Relaxed structures from a DFT study of In on Al's site near the interface of amorphous Al2O3 on amorphous InGaZnO4

They can include metastable forms and reference structures, such as a clean host or a free molecule. Learned potentials proposed many of the starting structures, and made any amorphous part.

A periodic cell (Al51Ga20In21O158Zn20), relaxed in r2SCAN:
270
Lattice="11 0 0 0 11 0 0 0 25.6374" pbc="T T T"
O 0.247 9.912 0.247
O 7.565 9.37 0.328
Ga 8.328 3.673 0.36
O 5.54 7.053 0.45
In 2.55 3.856 0.554
Zn 6.91 0.173 0.669
Zn 3.559 0.48 0.678
Ga 5.645 5.208 1.08
O 9.005 5.261 1.118
In 9.424 9.04 1.138
O 5.826 3.15 1.199
In 10.944 6.088 1.173
In 3.466 7.446 1.198
O 1.264 7.728 1.225
O 3.796 5.314 1.402
O 3.328 9.759 1.624
O 3.078 2.111 1.684
O 9.078 2.59 1.665
Zn 10.976 2.839 1.706
O 0.41 0.916 1.782
Zn 1.45 9.677 1.855
O 0.928 4.423 2.2
O 5.788 0.218 2.325
Ga 5.792 2.032 2.592
O 9.64 7.472 2.587
O 8.818 10.53 2.562
O 6.399 5.547 2.836
Zn 8.452 5.75 2.965
O 4.347 7.662 3.115
Ga 10.386 0.267 3.165
Ga 2.864 1.964 3.48
O 0.415 9.685 3.53
In 4.311 9.85 3.497
Zn 8.845 2.804 3.575
O 1.132 6.674 3.738
O 7.152 1.996 3.846
O 4.613 2.635 3.914
Zn 5.019 4.649 3.971
Ga 1.366 4.827 3.984
Ga 10.789 7.911 3.978
O 2.943 0.31 4.214
O 9.337 4.501 4.269
In 6.077 7.299 4.335
In 7.449 10.878 4.252
O 1.636 2.955 4.367
Zn 2.947 7.062 4.365
O 6.066 9.367 4.484
O 10.093 1.417 4.564
O 3.234 5.125 4.581
Zn 1.627 10.117 5.049
O 7.95 6.872 5.062
O 3.017 8.798 5.16
Ga 5.738 2.378 5.527
O 6.199 4.189 5.527
O 8.806 10.06 5.646
Zn 0.12 2.874 5.664
O 10.699 8.065 5.773
O 0.846 4.847 5.897
O 6.653 0.89 6.035
In 8.294 4.957 5.987
O 5.052 6.778 6.127
In 2.789 3.999 6.384
O 4.144 2.292 6.585
In 9.816 0.491 6.72
Zn 0.319 6.48 6.745
In 8.733 8.203 6.679
O 0.886 10.705 6.746
In 3.938 8.276 6.977
Zn 2.755 0.872 7.083
O 9.714 2.603 7.074
O 1.496 2.48 7.179
Zn 5.647 5.354 7.374
O 9.437 6.225 7.4
O 4.19 10.367 7.354
O 1.806 7.611 7.601
O 7.414 4.415 7.813
O 7.015 8.772 7.808
In 6.402 10.804 7.76
Ga 0.843 9.209 7.858
O 3.986 4.483 8.036
O 8.445 0.388 8.371
In 8.059 2.546 8.54
Ga 4.378 2.686 8.542
O 10.133 8.891 8.47
O 6.045 1.873 8.65
In 0.24 3.055 8.78
Zn 8.521 5.516 9.033
O 3.313 1.145 9.109
O 4.206 8.298 9.097
O 5.917 6.085 9.267
O 1.943 9.719 9.333
Ga 3.87 10.19 9.257
O 10.924 1.077 9.412
O 9.448 3.833 9.647
Zn 2.235 7.571 9.579
In 6.312 8.124 9.668
O 5.669 10.4 9.897
Zn 1.617 0.506 10.026
O 1.675 3.899 10.004
Ga 9.972 7.92 10.059
O 8.302 7.077 10.214
Ga 4.669 5.262 10.314
In 9.357 0.179 10.387
O 4.518 3.39 10.385
O 0.462 6.928 10.378
Zn 6.002 1.362 10.566
O 7.937 1.702 10.658
O 3.172 6.373 10.762
Ga 2.853 2.994 11.185
O 9.743 9.355 11.258
O 2.139 1.377 11.634
In 1.2 5.335 11.592
In 9.156 3.022 11.699
O 3.396 9.357 11.783
O 5.403 5.911 11.999
Zn 7.477 6.346 11.958
Ga 4.21 7.494 11.952
O 5.903 8.449 11.968
O 5.165 1.226 12.264
O 10.966 3.676 12.272
Zn 5.043 10.316 12.301
O 8.098 4.632 12.424
O 10.073 1.015 12.486
O 2.808 4.197 12.551
Ga 0.88 1.247 12.941
Ga 9.8 8.918 13.055
O 8.299 7.766 13.217
Ga 2.287 9.142 13.273
Zn 4.346 4.866 13.407
O 0.546 8.285 13.381
O 3.235 7.376 13.481
O 0.587 5.625 13.625
Ga 5.938 2.026 13.682
O 7.803 2.202 13.739
Ga 6.689 8.459 13.773
O 1.481 10.757 13.854
O 5.872 3.831 14.002
O 6.277 10.22 14.041
Al 0.057 4.01 14.07
Al 7.726 4.094 14.059
O 0.835 2.417 14.315
O 9.495 9.985 14.513
Al 0.65 7.003 14.62
In 9.317 1.1 14.742
O 9.411 3.839 14.827
O 7.438 5.613 15.028
O 3.084 9.263 15.07
O 5.72 7.633 15.205
O 4.112 5.713 15.302
Al 3.634 7.538 15.289
O 5.341 1.467 15.38
O 10.193 7.277 15.56
Al 1.906 10.464 15.604
O 1.967 6.796 15.732
Al 6.209 10.948 15.654
O 3.059 3.395 15.767
Al 5.804 5.73 15.819
Al 1.377 2.518 16.046
O 0.67 4.268 15.988
Al 2.449 5.051 16.027
Al 8.638 6.52 16.015
Al 9.806 9.021 15.985
O 7.856 0.32 16.207
O 2.229 1.011 16.281
O 8.175 8.283 16.322
Al 4.585 2.776 16.393
O 0.423 9.714 16.358
O 10.493 1.89 16.455
Al 9.773 3.582 16.646
O 5.718 4.136 16.762
O 5.529 9.776 16.765
Al 6.504 8.246 16.922
O 8.048 2.834 17.212
O 8.912 5.175 17.162
O 3.952 7.703 17.23
O 6.637 6.424 17.355
Al 7.262 4.357 17.598
O 2.702 10.194 17.681
Al 7.902 1.175 17.763
O 2.503 5.214 17.8
Al 4.168 9.352 17.797
O 4.279 1.96 17.916
O 1.519 2.613 18.021
Al 2.616 1.081 18.132
Al 0.958 9.628 18.075
Al 2.7 6.9 18.23
O 10.303 3.545 18.462
O 1.362 7.982 18.51
O 6.479 0.556 18.617
Al 1.127 4.336 18.603
O 10.199 9.143 18.618
Al 10.879 1.83 18.652
O 6.74 8.528 18.699
O 0.86 0.254 18.826
O 9.315 0.863 18.772
O 0.1 5.791 18.796
Al 7.214 6.819 19.138
Al 9.457 5.087 19.183
O 7.474 4.777 19.302
O 8.948 6.871 19.326
Al 10.703 7.469 19.255
Al 5.117 1.546 19.463
O 4.544 9.4 19.57
Al 9.486 10.358 19.688
O 3.473 6.757 19.816
Al 6.38 10.016 19.768
O 3.308 0.932 19.887
O 1.792 4.307 20.32
O 5.969 6.422 20.344
O 0.464 1.978 20.441
O 6.056 2.8 20.42
O 7.987 10.21 20.509
Al 4.844 7.813 20.6
Al 0.997 0.267 20.723
Al 6.167 4.628 20.74
O 2.051 9.799 20.831
O 5.545 0.381 20.86
O 9.813 4.731 20.9
Al 2.966 5.489 20.92
Al 3.752 10.507 20.939
O 0.172 7.452 20.979
O 10.455 10.443 21.117
O 4.374 4.54 21.404
O 6.178 8.811 21.411
Al 1.336 3.035 21.497
Al 1.674 8.217 21.739
Al 6.571 1.705 21.845
Al 0.1 5.777 21.813
O 3.607 8.256 21.855
Al 7.565 9.634 22.123
O 7.269 4.817 22.242
O 1.924 6.275 22.157
O 8.297 2.311 22.25
Al 8.948 4.14 22.339
O 1.067 0.567 22.529
O 2.752 2.636 22.56
O 0.383 3.967 22.644
O 3.862 10.972 22.75
Al 10.645 10.289 22.885
O 6.939 0.116 22.994
Al 4.221 3.687 23.017
O 9.023 9.072 22.989
O 5.651 2.571 23.145
O 9.811 5.956 23.073
Al 2.533 0.998 23.326
O 0.774 8.882 23.275
O 4.932 5.597 23.602
In 4.1 7.445 23.635
Al 6.669 5.537 23.736
Al 9.224 7.45 23.743
Al 5.322 10.725 23.722
Al 8.71 1.708 23.881
O 7.498 7.076 24.144
O 10.024 0.531 24.181
O 9.318 3.514 24.228
O 5.44 9.041 24.219
Al 0.099 3.914 24.357
O 4.025 3.345 24.791
O 2.691 7.961 24.927
O 2.155 0.553 24.967
Al 5.699 2.56 25.036
Al 0.947 8.388 25.041
O 5.197 0.731 25.197
O 7.513 1.869 25.205
O 6.782 4.516 25.185
O 1.013 5.126 25.225
O 10.2 7.656 25.227
Al 6.565 8.162 25.228
O 0.571 2.566 25.397
Al 0.454 0.734 25.522

A periodic cell (Al51Ga20In21O158Zn20, charge -1, net moment 1 μB), relaxed in r2SCAN:
270
Lattice="11 0 0 0 11 0 0 0 25.6374" pbc="T T T"
O 0.254 9.914 0.217
Ga 8.334 3.696 0.349
O 7.557 9.371 0.292
O 5.531 7.048 0.429
In 2.546 3.859 0.542
Zn 6.962 0.188 0.702
Zn 3.561 0.489 0.685
Ga 5.637 5.206 1.071
O 8.992 5.286 1.114
In 9.418 9.042 1.102
O 5.804 3.155 1.178
In 10.938 6.097 1.193
In 3.457 7.449 1.189
O 1.257 7.737 1.217
O 3.787 5.318 1.379
O 9.092 2.611 1.639
O 3.313 9.77 1.619
O 0.407 0.92 1.749
O 3.068 2.121 1.686
Zn 10.989 2.847 1.698
Zn 1.431 9.683 1.853
O 0.934 4.434 2.193
O 5.793 0.233 2.34
O 8.768 10.588 2.446
Ga 5.763 2.059 2.586
O 9.611 7.503 2.576
O 6.378 5.545 2.82
Zn 8.429 5.787 2.97
Ga 10.338 0.28 3.102
O 4.298 7.658 3.11
Ga 2.829 1.984 3.483
Zn 8.831 2.852 3.545
O 0.368 9.709 3.513
In 4.253 9.849 3.513
O 1.07 6.688 3.73
O 7.144 2.046 3.812
O 4.581 2.655 3.908
Zn 4.988 4.669 3.967
Ga 1.335 4.844 3.991
Ga 10.739 7.942 3.987
In 7.363 10.89 4.149
O 2.896 0.326 4.208
O 9.352 4.533 4.257
In 6.031 7.292 4.334
O 1.598 2.975 4.366
Zn 2.89 7.076 4.352
O 10.083 1.452 4.489
O 6.013 9.357 4.473
O 3.204 5.145 4.582
O 7.922 6.863 5.028
O 2.953 8.81 5.149
Zn 1.574 10.147 5.057
Ga 5.697 2.41 5.52
O 6.175 4.213 5.519
O 8.763 10.042 5.481
Zn 0.111 2.941 5.679
O 10.657 8.105 5.787
O 6.552 0.868 5.942
O 0.842 4.896 5.915
In 8.293 4.957 5.985
O 5.015 6.801 6.139
In 2.779 4.055 6.425
In 9.755 0.536 6.497
O 4.122 2.333 6.605
In 8.662 8.225 6.612
O 0.816 10.745 6.744
Zn 0.281 6.519 6.768
O 9.688 2.639 7.019
In 3.867 8.288 6.974
Zn 2.716 0.919 7.102
O 1.477 2.519 7.19
O 4.119 10.392 7.34
Zn 5.644 5.385 7.377
O 9.399 6.284 7.411
O 1.736 7.67 7.629
In 6.322 10.816 7.685
O 7.4 4.425 7.808
O 7.005 8.805 7.796
Ga 0.793 9.281 7.899
O 8.405 0.41 8.145
O 3.993 4.513 8.07
In 8.064 2.549 8.516
O 6.051 1.869 8.644
Ga 4.388 2.703 8.566
O 10.088 9.028 8.609
In 0.226 3.057 8.803
Zn 8.508 5.511 9.039
O 3.295 1.173 9.134
O 4.175 8.325 9.087
O 5.921 6.114 9.268
Ga 3.843 10.221 9.254
O 1.919 9.76 9.361
O 10.898 1.133 9.563
O 9.418 3.811 9.648
Zn 2.231 7.606 9.598
In 6.3 8.149 9.664
O 5.66 10.4 9.854
O 1.697 3.879 10.009
In 9.314 10.918 9.995
Zn 1.599 0.524 10.105
Ga 9.974 7.888 10.123
O 8.303 7.064 10.237
Ga 4.674 5.275 10.309
O 4.547 3.404 10.395
O 0.478 6.916 10.388
Zn 6.083 1.292 10.561
O 8.034 1.514 10.592
O 3.185 6.393 10.767
Ga 2.885 2.98 11.188
O 9.768 9.359 11.292
In 1.226 5.32 11.588
O 2.17 1.379 11.7
In 9.191 2.855 11.697
O 3.385 9.365 11.81
O 5.425 5.924 12.001
Zn 7.51 6.268 11.956
Ga 4.218 7.504 11.96
O 5.892 8.479 11.97
O 5.197 1.229 12.249
O 10.944 3.708 12.241
Zn 5.029 10.326 12.336
O 8.106 4.526 12.384
O 2.843 4.208 12.533
O 10.114 1.089 12.754
Ga 0.935 1.271 13.037
Ga 9.802 8.918 13.078
O 8.308 7.732 13.214
Ga 2.294 9.142 13.306
Zn 4.36 4.883 13.403
O 0.559 8.28 13.407
O 3.255 7.371 13.499
Ga 5.926 2.037 13.687
O 0.658 5.603 13.659
O 7.779 2.185 13.781
Ga 6.701 8.444 13.751
O 1.513 10.757 13.916
O 5.872 3.842 14.02
Al 0.061 4.002 14.018
Al 7.752 4.059 14.044
O 6.284 10.205 14.048
O 0.999 2.537 14.325
Al 0.681 6.993 14.639
O 9.484 9.936 14.555
In 9.317 1.069 14.766
O 9.451 3.838 14.822
O 7.468 5.583 15.022
O 3.117 9.254 15.096
O 5.747 7.616 15.204
O 4.13 5.708 15.319
Al 3.665 7.529 15.301
O 5.335 1.453 15.384
O 10.22 7.246 15.575
Al 1.943 10.451 15.654
Al 6.22 10.94 15.652
O 3.084 3.405 15.821
Al 5.83 5.695 15.806
O 1.992 6.801 15.764
Al 8.66 6.495 16.012
Al 9.83 8.985 16.01
Al 1.409 2.532 16.073
O 0.68 4.276 16.126
Al 2.469 5.055 16.058
O 7.86 0.304 16.223
O 2.25 1.014 16.306
O 10.534 1.885 16.44
Al 4.603 2.763 16.411
O 8.202 8.246 16.351
O 0.445 9.692 16.38
Al 9.829 3.585 16.641
O 5.745 4.111 16.769
O 5.552 9.766 16.768
Al 6.518 8.223 16.915
O 8.079 2.817 17.21
O 8.93 5.159 17.169
O 3.983 7.699 17.244
O 6.647 6.4 17.353
Al 7.29 4.334 17.594
O 2.717 10.182 17.683
Al 7.918 1.165 17.768
O 2.544 5.219 17.831
Al 4.193 9.35 17.798
O 4.299 1.942 17.933
Al 2.632 1.076 18.15
O 1.541 2.599 18.058
Al 0.972 9.615 18.095
Al 2.724 6.906 18.237
O 10.312 3.528 18.478
O 1.377 7.972 18.53
O 6.498 0.544 18.627
Al 1.129 4.34 18.562
O 10.209 9.127 18.627
Al 10.898 1.824 18.667
O 6.749 8.511 18.698
O 0.875 0.242 18.839
O 9.335 0.851 18.771
O 0.099 5.786 18.783
Al 7.223 6.801 19.13
Al 9.467 5.07 19.185
O 7.485 4.756 19.301
O 8.954 6.854 19.341
Al 10.709 7.453 19.26
Al 5.132 1.527 19.475
O 4.561 9.395 19.571
Al 9.5 10.35 19.691
O 3.49 6.766 19.828
Al 6.397 10.001 19.767
O 3.321 0.913 19.901
O 1.782 4.323 20.311
O 5.979 6.408 20.339
O 6.066 2.784 20.424
O 0.473 1.966 20.459
O 8.001 10.205 20.512
Al 4.864 7.806 20.599
Al 1.01 0.257 20.733
Al 6.173 4.614 20.729
O 2.058 9.786 20.828
O 5.56 0.364 20.867
O 9.825 4.712 20.904
Al 2.975 5.484 20.907
O 0.186 7.431 20.98
Al 3.764 10.482 20.952
O 10.467 10.434 21.12
O 4.379 4.524 21.385
O 6.202 8.795 21.404
Al 1.35 3.045 21.484
Al 1.687 8.207 21.735
Al 6.577 1.69 21.848
Al 0.118 5.76 21.814
O 3.629 8.278 21.853
Al 7.574 9.63 22.126
O 8.299 2.304 22.247
O 7.267 4.811 22.234
O 1.956 6.282 22.159
Al 8.941 4.136 22.335
O 1.081 0.543 22.538
O 2.762 2.626 22.538
O 0.426 3.987 22.645
O 3.874 10.971 22.756
Al 10.654 10.279 22.888
O 6.945 0.108 22.999
Al 4.226 3.679 23.004
O 9.032 9.067 22.985
O 5.655 2.562 23.141
O 9.816 5.948 23.065
Al 2.545 0.999 23.324
O 0.78 8.867 23.265
O 4.93 5.585 23.58
In 4.09 7.429 23.627
Al 6.666 5.534 23.725
Al 9.227 7.441 23.734
Al 5.329 10.72 23.736
Al 8.715 1.71 23.88
O 7.496 7.073 24.125
O 10.028 0.534 24.171
O 9.325 3.52 24.207
O 5.432 9.029 24.201
Al 0.103 3.932 24.351
O 4.019 3.336 24.774
O 2.689 7.959 24.918
O 2.167 0.566 24.965
Al 5.698 2.551 25.031
Al 0.947 8.382 25.035
O 5.206 0.727 25.207
O 7.518 1.875 25.2
O 6.785 4.518 25.172
O 1.004 5.144 25.227
O 10.2 7.652 25.213
Al 6.558 8.157 25.211
O 0.579 2.576 25.376
Al 0.462 0.741 25.505

A periodic cell (Al51Ga20In21O158Zn20), relaxed in r2SCAN:
270
Lattice="11 0 0 0 11 0 0 0 25.6374" pbc="T T T"
O 0.25 9.906 0.238
O 7.554 9.365 0.313
Ga 8.335 3.681 0.352
In 2.551 3.853 0.546
O 5.541 7.048 0.458
Zn 6.933 0.175 0.681
Zn 3.554 0.48 0.677
Ga 5.643 5.203 1.075
O 9.001 5.268 1.128
In 9.417 9.036 1.111
O 5.813 3.149 1.191
In 10.941 6.089 1.185
In 3.466 7.44 1.19
O 1.263 7.726 1.23
O 3.794 5.307 1.399
O 3.32 9.765 1.628
O 3.072 2.111 1.689
O 9.09 2.597 1.653
Zn 10.987 2.842 1.695
O 0.413 0.917 1.764
Zn 1.439 9.672 1.856
O 0.928 4.427 2.206
O 5.806 0.219 2.353
O 8.789 10.56 2.49
Ga 5.776 2.045 2.591
O 9.615 7.491 2.586
O 6.385 5.544 2.837
Zn 8.437 5.77 2.971
Ga 10.355 0.272 3.119
O 4.31 7.653 3.116
Ga 2.84 1.971 3.483
O 0.384 9.698 3.525
In 4.27 9.842 3.512
Zn 8.835 2.837 3.552
O 7.148 2.03 3.829
O 1.081 6.679 3.751
O 4.592 2.641 3.912
Zn 4.992 4.653 3.964
Ga 1.346 4.835 3.993
Ga 10.75 7.933 3.987
O 2.913 0.316 4.216
In 7.379 10.877 4.165
O 9.339 4.518 4.276
In 6.038 7.286 4.335
O 1.62 2.965 4.381
Zn 2.902 7.067 4.352
O 10.093 1.436 4.515
O 6.023 9.35 4.487
O 3.213 5.135 4.585
O 7.92 6.864 5.05
Zn 1.592 10.136 5.057
O 2.966 8.799 5.153
Ga 5.71 2.393 5.521
O 6.177 4.201 5.526
O 8.767 10.038 5.521
Zn 0.114 2.919 5.679
O 10.658 8.088 5.787
O 0.844 4.872 5.917
O 6.583 0.865 5.965
In 8.281 4.958 5.992
O 5.023 6.79 6.138
In 2.783 4.016 6.405
In 9.765 0.52 6.535
O 4.133 2.305 6.602
In 8.679 8.215 6.637
O 0.822 10.723 6.739
Zn 0.288 6.501 6.756
O 9.698 2.614 7.037
In 3.879 8.277 6.973
Zn 2.73 0.898 7.105
O 1.482 2.492 7.19
O 4.133 10.375 7.337
Zn 5.636 5.367 7.381
O 9.407 6.263 7.412
O 1.746 7.653 7.617
In 6.34 10.8 7.695
O 7.405 4.413 7.812
O 7.011 8.783 7.803
Ga 0.798 9.26 7.892
O 3.985 4.49 8.046
O 8.418 0.392 8.185
In 8.066 2.538 8.526
O 6.056 1.863 8.649
Ga 4.391 2.692 8.564
O 10.091 8.998 8.579
In 0.232 3.037 8.805
Zn 8.517 5.495 9.046
O 3.311 1.149 9.13
O 4.181 8.31 9.082
O 5.91 6.098 9.266
O 1.926 9.739 9.349
Ga 3.855 10.203 9.252
O 10.925 1.09 9.505
O 9.428 3.796 9.649
Zn 2.228 7.587 9.588
In 6.296 8.13 9.668
O 5.683 10.382 9.831
O 1.689 3.878 10.003
Zn 1.618 0.501 10.102
Ga 9.968 7.884 10.104
In 9.328 10.955 10.057
O 8.297 7.059 10.222
Ga 4.672 5.269 10.328
O 4.533 3.4 10.386
O 0.465 6.904 10.365
Zn 6.077 1.276 10.56
O 8.027 1.531 10.6
O 3.18 6.39 10.763
Ga 2.875 2.983 11.19
O 9.752 9.35 11.274
In 1.207 5.315 11.588
O 2.163 1.378 11.685
In 9.178 2.866 11.724
O 3.386 9.371 11.797
O 5.419 5.924 12.003
Zn 7.505 6.283 11.965
Ga 4.214 7.504 11.957
O 5.892 8.475 11.954
O 5.192 1.223 12.241
O 10.946 3.69 12.252
O 8.1 4.542 12.378
Zn 5.012 10.323 12.37
O 2.837 4.214 12.527
O 10.105 1.056 12.704
Ga 0.922 1.261 13.02
Ga 9.799 8.925 13.073
O 8.303 7.745 13.198
Ga 2.289 9.142 13.299
Zn 4.351 4.881 13.415
O 0.552 8.282 13.386
O 3.248 7.377 13.49
O 0.627 5.615 13.633
Ga 5.928 2.036 13.677
O 7.785 2.187 13.743
Ga 6.697 8.445 13.754
O 1.509 10.754 13.903
O 5.872 3.839 14.005
Al 0.067 4.006 14.044
Al 7.744 4.069 14.039
O 6.271 10.204 14.042
O 0.981 2.512 14.314
O 9.48 9.944 14.546
Al 0.668 6.997 14.625
In 9.316 1.075 14.754
O 9.434 3.827 14.814
O 7.461 5.595 15.011
O 3.116 9.258 15.084
O 5.741 7.622 15.198
O 4.127 5.712 15.311
Al 3.656 7.533 15.298
O 5.333 1.458 15.372
O 10.209 7.254 15.563
Al 1.941 10.453 15.648
O 1.983 6.8 15.742
Al 6.211 10.942 15.65
O 3.08 3.408 15.805
Al 5.826 5.707 15.807
Al 2.459 5.056 16.047
Al 8.652 6.501 16.012
Al 9.825 8.992 16.006
Al 1.405 2.53 16.06
O 0.671 4.277 16.055
O 7.853 0.312 16.209
O 2.25 1.016 16.298
O 8.195 8.257 16.342
O 10.527 1.885 16.431
Al 4.599 2.768 16.403
O 0.442 9.694 16.372
Al 9.811 3.581 16.636
O 5.742 4.117 16.758
O 5.545 9.768 16.766
Al 6.516 8.231 16.917
O 8.072 2.818 17.207
O 8.924 5.16 17.16
O 3.972 7.698 17.238
O 6.647 6.408 17.348
Al 7.284 4.335 17.594
O 2.712 10.183 17.675
Al 7.913 1.164 17.763
O 2.523 5.219 17.819
Al 4.186 9.348 17.797
O 4.298 1.948 17.926
O 1.535 2.606 18.042
Al 2.63 1.079 18.142
Al 0.968 9.617 18.088
Al 2.718 6.903 18.239
O 10.311 3.532 18.468
O 1.374 7.974 18.528
O 6.494 0.545 18.625
Al 1.13 4.337 18.586
O 10.206 9.129 18.621
Al 10.894 1.824 18.66
O 6.745 8.514 18.7
O 0.873 0.245 18.833
O 9.331 0.85 18.765
O 0.1 5.784 18.792
Al 7.221 6.804 19.131
Al 9.464 5.072 19.184
O 7.483 4.76 19.299
O 8.953 6.857 19.334
Al 10.707 7.456 19.259
Al 5.129 1.532 19.471
O 4.555 9.396 19.571
Al 9.495 10.349 19.687
O 3.488 6.758 19.826
Al 6.392 10.005 19.767
O 3.321 0.918 19.894
O 1.789 4.315 20.32
O 5.979 6.41 20.342
O 6.062 2.788 20.427
O 0.471 1.969 20.451
O 7.997 10.204 20.511
Al 4.86 7.807 20.598
Al 1.004 0.259 20.728
Al 6.174 4.617 20.734
O 2.055 9.792 20.831
O 5.557 0.368 20.867
O 9.821 4.716 20.904
Al 2.975 5.484 20.917
Al 3.76 10.489 20.946
O 0.181 7.436 20.983
O 10.462 10.433 21.118
O 4.38 4.531 21.402
O 6.193 8.798 21.41
Al 1.346 3.037 21.491
Al 1.681 8.211 21.734
Al 6.575 1.692 21.848
Al 0.112 5.763 21.815
O 3.62 8.272 21.85
Al 7.573 9.628 22.124
O 7.268 4.809 22.242
O 1.947 6.28 22.163
O 8.299 2.303 22.253
Al 8.944 4.133 22.336
O 1.071 0.55 22.536
O 2.759 2.624 22.551
O 0.41 3.975 22.647
O 3.87 10.968 22.756
Al 10.65 10.279 22.885
O 6.945 0.105 23.004
Al 4.224 3.674 23.011
O 9.03 9.065 22.99
O 5.655 2.559 23.149
O 9.818 5.945 23.074
Al 2.538 0.991 23.323
O 0.779 8.87 23.273
O 4.931 5.588 23.606
In 4.084 7.429 23.621
Al 6.668 5.532 23.733
Al 9.227 7.44 23.738
Al 5.326 10.713 23.731
Al 8.711 1.701 23.882
O 7.498 7.07 24.14
O 10.027 0.527 24.182
O 9.323 3.511 24.224
O 5.427 9.025 24.216
Al 0.103 3.921 24.354
O 4.024 3.332 24.785
O 2.69 7.953 24.927
O 2.159 0.551 24.965
Al 5.699 2.547 25.035
Al 0.948 8.381 25.038
O 5.204 0.719 25.211
O 7.516 1.869 25.208
O 6.788 4.517 25.186
O 1.01 5.13 25.234
O 10.201 7.647 25.224
Al 6.557 8.153 25.22
O 0.581 2.568 25.387
Al 0.457 0.732 25.51
